DFT results

## InY₇ (Fm3̄m)
r2SCAN results
Re(ε) at 633 nm: -8.3
imaginary dielectric function ε_2(633 nm): 11